{"formula": "the reaction acac* + O* → CH3C(O)CHC(CH2)O* + OH* on Rh(211)", "case": "acac: acetylacetonate", "xc": "rev-vdW-DF2", "remark": "not checked against measurements", "energy change of the surface reaction, each species adsorbed on its own [eV]": -0.33}
{"formula": "the reaction CHCHCCHCHO* + O* → CCHCCHCHO* + OH* on Ru(0001)", "xc": "rev-vdW-DF2", "remark": "not checked against measurements", "energy change of the surface reaction, each species adsorbed on its own [eV]": 0.49}